Simulation summary

formula; space group; method; remark; enthalpy of mixing ΔH_mix from the C2/m end members TaNbC₂ and VNbC₂ [meV/atom]
monoclinic Ta₂VNb₃C₆; #12; r2SCAN; doubtful: it includes the strain energy of another functional's geometry; 4.655